Calculations on an F atom (bonded to S; 2.4 Å above the adsorbate-free surface's top heavy atom; one of 2 alike) of intact adsorbed SF4 on hydroxylated monoclinic HfO$_{2}$ ($\bar{1}$11) facet with 2.3 terminal OH and 2.3 μ-OH groups per nm² (adsorbate coverage of 0.76 per nm²) with r²SCAN ΔSCF on r²SCAN+rVV10 geometries (remark: not checked against measurements; partly dissociated, with a bond stretched by over 18%; at best metastable, as a reacted form is lower) yield a F 1s CLS relative to gas-phase SF$_{4}$ (F bonded to S, averaged over 2 atoms) of -1.02 eV, a ΔE$_{IS}$(F 1s) relative to F bonded to S in gaseous SF$_{4}$, averaged over 2 such F atoms of 0.46 eV and a core-hole screening (final-state) term of the F 1s shift relative to F bonded to S in gaseous SF$_{4}$, a 2-atom average of -1.48 eV.